Within LDA, Hg1 In2 Se2 Te2 (space group C2) (remark: without LO-TO splitting) is found to have a highest phonon wavenumber at q = 0 (without LO–TO splitting) of 203 cm⁻¹.